We ran PBEsol on Al2Co3 (space group R-3m, no. 166) (under uniaxial strain of +1.6% in the [0001] direction) and found that its net magnetic moment μ is 0.52 μ_B/atom. When AlGaMn (space group P4_2/mmc, no. 131) is calculated with LAK, the net magnetic moment μ is 0.69 μ_B/atom. We ran r²SCAN on pyrochlore V2Lu2O7 (space group Fd-3m, no. 227) (at 4 gigapascals) and found that its net magnetic moment μ is 0.18 μ_B/atom. In experiments on V2Lu2O7 (pyrochlore, Fd-3m) at ambient pressure, the saturation moment per atom is 0.169 μB (4.2 K). We ran PBE on Co3Rh3ScGe4 (space group P-6m2, no. 187) and found that its net magnetic moment μ is 0.00 μ_B/atom.